Computed values

When Ir₂La₄Ni [C2/m, monoclinic] is calculated with DFT (r2SCAN), the La 5d contribution to N(E_F) in states per eV per La atom is 0.87, the La 4f contribution to N(E_F) in states per eV per La atom is 0.079, the Ni 3d contribution to N(E_F) in states per eV per Ni atom is 0.32 and the Ir 5d contribution to N(E_F) in states per eV per Ir atom is 0.19.
When CuMg₁₄Ni [Amm2, orthorhombic] is calculated with DFT (r2SCAN), the Ni 3d contribution to N(E_F) in states per eV per Ni atom is 0.46 and the Cu 3d contribution to N(E_F) in states per eV per Cu atom is 0.048.
We ran DFT (r2SCAN) on YbBO2(OH) [P21/c] and found that its Yb 5d contribution to N(E_F) in states per eV per Yb atom is 0.002, its Yb 4f contribution to N(E_F) in states per eV per Yb atom is 0.56, its H 1s contribution to N(E_F) in states per eV per H atom is 0.00, its B 2p contribution to N(E_F) in states per eV per B atom is 0.001 and its O 2p contribution to N(E_F) in states per eV per O atom is 0.002.
We ran r2SCAN+rVV10 on Ba2AuAl [R3m] and found that its Ba 5d contribution to N(E_F) in states per eV per Ba atom is 0.69, its Au 5d contribution to N(E_F) in states per eV per Au atom is 0.066 and its Al 3p contribution to N(E_F) in states per eV per Al atom is 0.70.
When AlNi₅Pt₆ [C2/m, monoclinic] is calculated with DFT (r2SCAN), the Ni 3d contribution to N(E_F) in states per eV per Ni atom is 1.05, the Pt 5d contribution to N(E_F) in states per eV per Pt atom is 0.42 and the Al 3p contribution to N(E_F) in states per eV per Al atom is 0.17.
When Mg3Rh2Cd3 [P-62m] is calculated with DFT (r2SCAN), the Rh 4d contribution to N(E_F) in states per eV per Rh atom is 0.47 and the Cd 4d contribution to N(E_F) in states per eV per Cd atom is 0.006.
We ran DFT (r2SCAN) on Co₂Ge₂Mg [I4/mmm, tetragonal] and found that its Co 3d contribution to N(E_F) in states per eV per Co atom is 0.58, its Ge 4s contribution to N(E_F) in states per eV per Ge atom is 0.040 and its Ge 4p contribution to N(E_F) in states per eV per Ge atom is 0.22.
We ran DFT (r2SCAN) on Ca2TiNi3As4 [P-4m2] and found that its Ca 3d contribution to N(E_F) in states per eV per Ca atom is 0.15, its Ti 3d contribution to N(E_F) in states per eV per Ti atom is 1.49, its Ni 3d contribution to N(E_F) in states per eV per Ni atom is 0.39, its As 4s contribution to N(E_F) in states per eV per As atom is 0.025 and its As 4p contribution to N(E_F) in states per eV per As atom is 0.14.